First-principles data

Sr6Al7O16 in I-43d, (110) surface, ending in half a plane of O over Sr, AlO, SrO (out of SrO2) and O by DFT-r2SCAN => E$_{vac}$ − E$_{F}$ 2.7 eV
monoclinic Hf$_{2}$BaO$_{5}$ in C2/m, La atom occupying a Ba lattice site, Wyckoff site 4i, x = 0.15, y = 0, z = 0.5 by r2SCAN with HSE06 band edges (remark: further charges may be stable) => number of unpaired electrons per defect of charge +1 0.00, number of unpaired electrons per defect of charge 0 1
rhombohedral ordered Ga$_{0.25}$Al$_{1.75}$O$_{3}$ in R$\bar{3}$, Dy atom occupying a Ga lattice site by r2SCAN with HSE06 band edges (remark: 4f levels left out) => charge-state transition level (0/1+) referenced to the VBM 1.17 eV, charge-state transition level (0/1+) under the CBM 6.23 eV, charge-state transition level (2−/0) referenced to the VBM 7.04 eV, charge-state transition level (2−/0) under the CBM 0.36 eV
B1 ScS, Sn at infinite dilution by DFT-r2SCAN (remark: it replaces S) => solution enthalpy at the solid solubility limit 1.08 eV, volume change 15.2 Å³ per solute atom
BaSiN2 in Cmce, neutral Ba vacancy, Ba-rich by DFT-r2SCAN => energy of formation with atoms fixed at their unrelaxed positions 6.69 eV, change in total magnetic moment 0.0 Bohr magnetons
monoclinic CdCa$_{9}$O$_{10}$ in C2/m, O vacancy defect, Wyckoff position 8j (0.25, 0.1, 0.25) by r2SCAN with HSE06 band edges (remark: further charges may be stable) => charge-state transition level (1+/2+) referenced to the VBM 2.25 eV, charge-state transition level (1+/2+) under the CBM 2.84 eV, charge-state transition level (0/1+) referenced to the VBM 2.93 eV, charge-state transition level (0/1+) under the CBM 2.16 eV
Ag2Al2Te3S in C2, F on Te's site, site 2a at 0 0.7 0, in the growth that favours it most by r2SCAN+rVV10 with HSE06 band edges => defect formation energy with E$_{F}$ halfway between the VBM and CBM 2.17 eV
cubic ordered GaAs$_{0.25}$P$_{0.75}$ in P$\bar{4}$3m, (100) surface plane, terminated by a half layer of Ga, with AsP beneath, from the bulk band edges by DFT-r2SCAN => valence band maximum below the vacuum level 4.9 eV
tetragonal Y$_{4}$Si$_{2}$O$_{7}$S$_{3}$ in I4$_{1}$/amd, (001) surface plane, terminated by a half layer of S, with 4 O beneath, from the bulk band edges by DFT-r2SCAN => CBM depth below vacuum 3.3 eV
monoclinic Y$_{2}$O$_{3}$ in C2/m, (100) surface plane, O-terminated, with Y beneath, from the bulk band edges by DFT-HSE06 => valence band maximum below the vacuum level 6.2 eV
B2CS in I-42d, interstitial S by r2SCAN with HSE06 band edges => number of unpaired electrons per defect of charge +1 1, number of unpaired electrons per defect of charge 0 0.00
monoclinic MgSrP$_{3}$O$_{2}$N$_{5}$ in P2$_{1}$/c, antisite N on the O sublattice, 4e site (0.21, 0.09, 0.13) by DD-RSH-CAM => charge-state transition level (1−/0) referenced to the VBM 1.95 eV, charge-state transition level (1−/0) under the CBM 4.99 eV
rhombohedral Ge$_{3}$As$_{2}$Se$_{6}$ in R$\bar{3}$m, (0001) surface plane, Se-terminated, with As beneath, from the bulk band edges by r2SCAN+rVV10 => CBM depth below vacuum 4.5 eV
kyanite (Al$_{2}$SiO$_{5}$), Mg atom occupying an Al lattice site, Wyckoff site 2i, x = 0.45, y = 0.7, z = 0.7 by DD-RSH-CAM (remark: further charges may be stable) => 0–0 transition energy for electron capture starting from charge state 0 7.74 eV, Franck–Condon shift for electron capture at charge 0 1.80 eV, mean energy of the phonons coupled to electron capture by a center of charge 0 84 meV, Huang–Rhys factor S (lower bound, electron capture, q = 0) 21.5, classical CC-diagram barrier to nonradiative electron trapping by a defect of charge 0 4.88 eV, PL peak position for radiative electron capture by the 0 charge state 5.93 eV
TlDySe2 in R-3m, N on Se's site by r2SCAN+rVV10 with HSE06 band edges (remark: 4f levels left out) => charge-state transition level (1−/0) referenced to the VBM 0.01 eV, charge-state transition level (1−/0) under the CBM 1.69 eV
orthorhombic HfO$_{2}$ in Pca2$_{1}$, pair made of a Sc atom occupying a Hf lattice site and a Mg atom occupying a Hf lattice site by PBE0 (remark: the host may rearrange around Mg_Hf(+1)) => association energy (positive = bound) for (Mg$_{Hf}$–Sc$_{Hf}$)$^{0}$ from Mg$_{Hf}^{1+}$ + Sc$_{Hf}^{1-}$ 0.94 eV
trigonal ZnS in P3m1, Al atom occupying a Zn lattice site, 1b site (1/3, 2/3, 0.38), under the growth conditions most favorable for the defect by r2SCAN with HSE06 band edges => defect formation energy with E$_{F}$ halfway between the VBM and CBM -0.33 eV
orthorhombic Mg$_{2}$BO$_{3}$F in Pnma, antisite F on the O sublattice, 4c (0.03, 0.25, 0.86) by DFT-HSE06 => charge-state transition level (1−/1+) referenced to the VBM 4.77 eV, charge-state transition level (1−/1+) under the CBM 1.77 eV
kesterite SnZnAg$_{2}$S$_{4}$, antisite Ag on the Zn sublattice by DFT-HSE06 => charge-state transition level (1−/0) referenced to the VBM 0.38 eV, charge-state transition level (1−/0) under the CBM 1.25 eV
Y6P5Se in C2/m, (10-1) surface, ending in Y6P5Se over Y6P5Se by DFT-r2SCAN => γ$_{surf}$ 0.8 J/m²
tetragonal BeCu$_{2}$SiSe$_{4}$ in I$\bar{4}$2m, antisite Be on the Si sublattice, at the allowed chemical potentials that minimize its formation energy by r2SCAN with HSE06 band edges (remark: further charges may be stable) => defect formation energy with E$_{F}$ halfway between the VBM and CBM 0.38 eV
2H-WS2 in P63/mmc, Si on S's site by DFT-HSE06 => luminescence band width at room temperature for capture of a hole by the defect with charge -2 0.24 eV
triclinic Rb$_{2}$Ni(H$_{2}$P$_{2}$O$_{7}$)$_{2}$·2H$_{2}$O in P$\bar{1}$, (001) surface plane, O-terminated, with HO beneath, from the bulk band edges by DFT-HSE06 => CBM depth below vacuum 1.9 eV
benitoite-type TiBaSi$_{3}$O$_{9}$, neutral O vacancy defect, 12l site at (0.1, 0.42, 0.11), under O-rich conditions by DFT-r2SCAN => energy of formation with atoms fixed at their unrelaxed positions 6.35 eV, change in total magnetic moment 0.0 Bohr magnetons
monoclinic W$_{2}$Y$_{5}$O$_{12}$ in C2/m by r2SCAN+U => volume per atom 13 Å³ per atom
hexagonal Hf$_{2}$S in P6$_{3}$/mmc, (10$\bar{1}$0) surface plane, terminated by a half layer of S, with Hf beneath by DFT-r2SCAN => out-of-plane displacement of outer sulfur atoms (positive away from the slab centre) 0.07 Å
Ni in Fm-3m, In migration by the vacancy mechanism, fcc, on Ni's site, paired with a vacancy of Ni by DFT-r2SCAN => migration barrier in all three dimensions 1.38 eV, highest transition state energy for dopant hopping 0.60 eV, activation energy of diffusion 2.51 eV, E$_{form}$(vacancy) 1.52 eV, E$_{bind}$ of the vacancy-impurity complex (attractive if > 0) 0.39 eV; vs measured: Ni (Fm-3m): activation energy of diffusion 250 kJ/mol (for In, impurity diffusion in the lattice)
V$_{1.5}$Nb$_{0.5}$GaC in P6$_{3}$/mmc, configurationally random alloy by DFT-r2SCAN => formation energy from the elements -0.6 eV per atom
rhombohedral Ti$_{5}$Si in R32, (0001) surface plane, terminated by 3 Ti, with Ti beneath and, on the other side, Ti-terminated, with Si beneath by DFT-r2SCAN => average surface energy 2.19 J/m², mean direction-averaged surface stress (tensile positive) 2.6 N/m
parakeldyshite (Na2ZrSi2O7) in P-1, (110) surface, ending in O over Na, from the bulk band edges by DFT-r2SCAN => CBM depth below vacuum 1.0 eV
tetragonal MgNaAs in P4/nmm, (101) surface plane, Na-terminated, with Mg beneath, from the bulk band edges by DFT-HSE06 => CBM depth below vacuum 1.9 eV
SrMgSbF in P4/nmm, Al on Mg's site, in the growth that favours it most by r2SCAN with HSE06 band edges => formation energy at the VBM for charge state +1 -0.86 eV, formation energy at the VBM for charge state 0 0.80 eV